First-principles data

Compound & Space group & Case & Functional & Remark & Result \\
\hline
Al$_3$Lu & Pm$\bar{3}$m & aluminum–lutetium divacancy & DFT (r2SCAN) & not checked against measurements & E$_b$ for Al vacancy and Lu vacancy (positive means attraction) -0.01 eV \\
gas-phase reaction Si(NHEt)(NMe2)3 → Si(NH2)(NMe2)3 + C2H4 & - & - & ωB97M(2)//PBE0-D3(BJ) & not checked against measurements & heat of reaction at 298 K (ΔH, negative if exothermic) 70.8 kJ/mol \\
yttrium-doped Hf$_{0.5}$Zr$_{0.5}$O$_2$ in the polar Pca2_1 phase, Y on 6.25% of cation sites with compensating V_O on 1.56% of O sites & - & (111) film at 0% biaxial strain, one quasi-random Hf15Zr15Y2O63 cell, uniform polarization reversal with the polar and spacer layers swapping roles & HSE06 on r²SCAN+rVV10 geometries & not checked against measurements & ΔE$_{sw}$ (switching barrier) 45.8 meV per formula unit \\
the gas-phase dissociation ZrF(OH)2 → ZrF(OH) + OH & - & - & CCSD(T)//ωB97X-D3(BJ) & not checked against measurements; a ground state's spin is unsure & bond dissociation energy (BDE) at 0 K 5.80 eV \\
MoH2Cp2 adsorbed on Mo(111) & - & - & detailed balance with unit sticking on r²SCAN+rVV10//rev-vdW-DF2 & the same calculation in rev-vdW-DF2 missed its lab check on binding energies; some starts fell apart, so it may be short-lived & log10(k$_d$/s⁻¹) for desorption at 200 °C -27.2; log10(k$_d$/s⁻¹) for desorption at 300 °C -19.3; log10(k$_d$/s⁻¹) for desorption at 400 °C -13.8 \\
non-crystalline In–Ga–Zn oxide with [In]:[Ga]:[Zn] = 5:1:6 & - & Zn atom (bonded to 4 O at 1.93 to 2.01 Å) (the lower in coupling of 2 such), defect-free, quenched sample 1 & r²SCAN with semicore states & such values missed their lab check; a learned potential made the glass & C_Q(⁶⁷Zn) -11.4 MHz \\
gaseous SiH3(OtBu) & - & name: (tert-butoxy)silane & ωB97M-V without VV10//ωB97X-D3(BJ) & not checked against measurements & static electronic polarizability (α$_{xx}$ + α$_{yy}$ + α$_{zz}$)/3 12.1 Å3 \\
substitutional N at the O site in a-InGaZnO with In:Ga:Zn = 1:2:1 & - & at an O site originally bonded to Ga at 1.84 Å, Zn at 1.92 Å, In at 2.10 Å, Fermi level at the conduction band minimum, against ½N2 and ½O2 & DFT (r2SCAN) & a learned potential made the glass; not checked against measurements, and a related check on crystals missed; one site in one model; includes a lasting rearrangement of the glass & E$_f$ (q = -1) 4.18 eV \\
rutile TiO2 with 2 Y for Ti and 1 O vacancy in 8 formula units & - & lowest arrangement found, (110) film clamped to the lattice of MoO2, space group C2, the ideal rutile cell's axes a ≤ b, single domain at 0 K and fixed strain & DFT (LDA) & the same calculation in r2SCAN+rVV10 missed its lab check; the rutile cell is partly reconstructed; functionals give different space groups; for one orientation of the dopants; r2SCAN+rVV10 missed a lab check of how strain shifts anatase's soft mode; undoped rutile TiO2 comes out much too soft & out-of-plane ΔP at 1 MV/cm (softer polarity) 0.81 μC cm⁻²; dielectric energy storage density under 1 MV/cm perpendicular to the film for the softer field sign 0.41 J/cm³ \\
reaction Ir(MeCp)* + H* → Ir* + MeCpH* on Ir(111) & - & MeCpH: 1-methylcyclopentadiene & rev-vdW-DF2 & the saddle is only one stage's, and another may be higher; a much lower path may exist; DFT didn't follow the whole path & d$_{TS}$(Ir-C), breaking bond 2.09 angstrom; d$_{TS}$(C-H), forming bond 1.49 angstrom; magnitude of the imaginary vibrational wavenumber at the saddle point, slab kept rigid 686 cm-1; net charge on the adsorbate at the saddle point (Bader partitioning) 0.05 e; ZPE correction to the forward barrier -0.07 eV \\
bare, unpassivated NiSi(010) (space group No. 62, Pnma setting, b shortest) & - & Ta atom (bonded to 5 Cl, and to 2 Ni and Si of the surface) of intact adsorbed TaCl5, coverage 0.89 per nm² & RPBE ΔSCF on r²SCAN+rVV10 geometries & its lab check passed, but had no case like this; the thin slab distorts; the surface is metastable, as it has a lower form; its calibration, in a metal, may not carry over; at best metastable, as a reacted form is lower; less sure for a transition metal in a compound & Ta 4f7/2 core-level binding energy relative to E$_F$ (calibrated against one experimental peak) 24.70 eV \\
reaction Ni(dmap)* → Ni(CH3N(CH3)CH2C(CH3)O)* + H* on Ni(111) & - & dmap: 1-dimethylamino-2-propoxide & harmonic transition-state theory on r²SCAN+rVV10//rev-vdW-DF2 & the same calculation in rev-vdW-DF2 missed its lab check on barriers & log10 of the rate constant of the forward reaction in s⁻¹ at 200 °C 4.4; log10 of the rate constant of the forward reaction in s⁻¹ at 300 °C 6.0; log10 of the rate constant of the forward reaction in s⁻¹ at 400 °C 7.2; common logarithm of the rate constant of the back reaction in s⁻¹ per site, at 300 °C and unit coverages 6.7 \\
3C-silicon carbide & - & substitutional palladium on the silicon site, charge +2, no free-carrier scattering, 1e20 defects/cm³, 300 K, relaxation-time approximation & PBEsol (partly with r²SCAN force constants) + T-matrix and Boltzmann transport & the same calculation in r2SCAN missed its lab check on dopants that give free carriers; the defect's scattering is probably a little low; may not be converged in the phonon mesh; from a small supercell, whose images affect the defect strongly & 50% accumulation frequency of the lattice thermal conductivity 2.7 THz; cutoff phonon mean free path for 50% accumulation of κ$_{lat}$ 500 nm \\
InCl$_2$ + SiH$_3$Cl abstraction channel of the gas-phase InCl$_3$ + SiH$_3$ reaction & - & - & PW6B95-D3(BJ)//ωB97X-D3(BJ) & - & heat of reaction ΔH at 298 K -104.2 kJ/mol \\
third transition state in the aqueous oxidation of the Si-Ge bond of Si(GeH3)(OH)2-GeH3 (a cluster model of SiGe) by H2O2 with F⁻ & - & 3 further explicit waters, etchant at 1 mol/L, its parts already together, multistep oxidation; at this point: Ge-O forms, O-O breaks and 2 H transfers & ωB97M-V/SMD//B3LYP-D4 & - & q$_{IAO}$(central Si) 1.60 e; intrinsic atomic orbital (IAO) charge of the departing germanium -0.35 e \\
gas-phase dissociative electron attachment e⁻ + GaH(OMe) → GaH + OCH3⁻ & - & - & ωB97M-V//ωB97X-D3(BJ) & not checked against measurements & minimum energy thermochemically required for the reaction at 0 K 0.75 eV \\